Calculated properties

| Crystal | Case | Theory | Remark | Result |
|---|---|---|---|---|
| Si(111) whose top-layer Si atoms each carry one H | etch step Cl(g) → Cl (on the site's own Si), with none of the surface's bonds parted (the first reaction of Cl• near the Si-Si back bond of (*Si)3SiCl), 1.15 nm² surface cell | r2SCAN+rVV10 | its electronic state is in doubt; the etchant has already bound at the start; the saddle may be that of another motion; without the halogen atom's spin-orbit coupling | difference in zero-point vibrational energy between the transition state and the separated reactants 0.00 eV |
| amorphous SiN:H network in which H makes up 20% of the atoms (Si₄₄N₆₂H₂₆ cell) | reaction Si-N + NH3 → Si-NH2 + H-N of one molecule with one Si-N bond, for one representative 1.71 Å Si–N bond, attacked Si coordinated by 4 N, leaving N by 3 Si, at 111° and 131° to the breaking bond | r2SCAN+rVV10 | the glass is a bond-switching model; the attacked bond doesn't fully break | change in zero-point energy from the isolated gas molecule and empty glass to the transition state 0.03 eV |
| hydrogenated amorphous silicon carbide (SiC:H) with 42% H (modelled as Si40C44H60) | reaction Si-Si + HF → Si-F + H-Si of one molecule with one Si-Si bond, at one 2.48 Å bond picked as typical, with the attacked Si bonded to 3 C and 1 Si, and the leaving Si to 3 C and 1 Si at angles of 99°, 107° and 110° to the bond | r2SCAN+rVV10 | the glass is a bond-switching model; other bonds change too; the highest of 2 saddles | change in zero-point energy from the isolated gas molecule and empty glass to the transition state -0.02 eV |
| amorphous SiO₂ surface bearing 4.1 OH groups per nm² | reaction O-H* + LaCp3 → O-La(C5H5)2* + CpH (LaCp3 = tris(cyclopentadienyl)lanthanum), 1.45 nm² supercell | r2SCAN+rVV10 | one patch of a glass that a learned potential made; the slab has a lower form | zero-point correction to the activation energy measured from the separated reactants -0.10 eV |
| non-crystalline Si₄O₅N₂ | reaction Si-N + HF → Si-F + H-N of one molecule with one Si-N bond, for one 1.62 Å Si–N bond selected for low transition-state energy, attacked Si coordinated by 3 N and 1 O, leaving N by 2 Si, Si–N–Si angle 142° | r2SCAN+rVV10 | a learned potential made the glass; the highest of 3 saddles; rough, as the saddle's unstable mode wasn't resolved; the attacked bond doesn't fully break; a higher saddle may lie on the way | change in zero-point energy from the isolated gas molecule and empty glass to the transition state -0.01 eV |
| clean Si(001)-(2×1) with a single substitutional P in the top layer, at the nearest equivalent site not directly bonded to the reaction site | reaction PH3(g) → PH2* + H* (dissociative adsorption) at the two atoms of one dimer (bare Si and bare Si), 2.36 nm² surface cell | r2SCAN+rVV10 | - | change in the transition-state energy on including ZPE, versus separated reactants 0.00 eV; ZPE(product) − ZPE(separated reactants) 0.06 eV |
| H₁₂Si₁₀₈ model of a-Si:H with 10% H | reaction Si-Si + H2 → Si-H + H-Si of one molecule with one Si-Si bond, one Si–Si bond (2.34 Å) chosen for a low-lying TS, with 4 Si around the attacked atom and 4 Si around the leaving atom, whose other bonds lie at 93°, 104° and 139° to it | r2SCAN+rVV10 | a learned potential made the glass; other bonds change too; some cells of the glass have a lower form; the highest of 3 saddles; rough, as the saddle's unstable mode wasn't resolved | change in zero-point energy from the isolated gas molecule and empty glass to the transition state 0.03 eV |
| fluorinated w-ZnO(101̄0) (11.9 F/nm²) | ligand transfer F* + Al(C2H5)3 → C2H5* + AlF(C2H5)2, which hands C2H5 to a top Zn atom (originally bonded to 4 F and 1 O), 1.34 nm² surface cell | r2SCAN+rVV10 | the surface is metastable, as it has a lower form | difference in zero-point vibrational energy between the transition state and the separated reactants 0.01 eV; zero-point contribution to the reaction energy with reactants and products both at infinite separation -0.01 eV |
| Si₃₀C₁₀O₅₅H₃₀ model of organosilicate glass (SiCOH) with a methyl-to-silicon ratio of 1:3 | reaction Si-O + NH3 → Si-NH2 + H-O of one molecule with one Si-O bond, one representative site, d(Si–O) = 1.6 Å, ∠Si–O–Si = 153°, attacked Si bound to 4 O, leaving O to 2 Si | r2SCAN+rVV10 | the glass is a bond-switching model; rough, as the saddle's unstable mode wasn't resolved | change in zero-point energy from the isolated gas molecule and empty glass to the transition state 0.12 eV |
| porous methylated silica glass (SiCOH) containing two CH3 groups per three Si (modeled by Si₂₇C₁₈O₄₅H₅₄) | reaction Si-CH3 + H2 → Si-H + CH4 of one molecule with one Si-CH3 bond, one bond chosen for product stability, 1.83 Å long, coordination 3 O + 1 C at the attacked Si and 3 H + 1 Si at the leaving C, angles to the bond at that C 110°, 110°, 111° | r2SCAN+rVV10 | the glass is a bond-switching model; other bonds change too | change in zero-point energy from the isolated gas molecule and empty glass to the transition state 0.14 eV |
| amorphous TiO₂ surface bearing 4.1 OH groups per nm² | reaction C2H3O2* + H2 → AcOH + H* at a full inhibitor layer of acetic acid (bound by AcOH + OH* → C2H3O2* + H2O; 4.1 per nm²), 1.46 nm² supercell | r2SCAN+rVV10 | one patch of a glass that a learned potential made | zero-point correction to the activation energy measured from the separated reactants 0.07 eV |
| a-SiCN:H with 21 at.% H (modeled as Si₄₆N₃₂C₂₆H₂₈) | reaction Si-N + NH3 → Si-NH2 + H-N of one molecule with one Si-N bond, one typical site, r(Si–N) = 1.86 Å, CN of attacked Si = 2 N + 2 C, CN of leaving N = 3 Si, θ(Si–N–Si) = 117°, 128° from the reacting bond | r2SCAN+rVV10 | the glass is a bond-switching model; this glass's gap and easiest reactions may be those of defects; a higher saddle may lie on the way; counted from a lower form of the glass | change in zero-point energy from the isolated gas molecule and empty glass to the transition state 0.13 eV |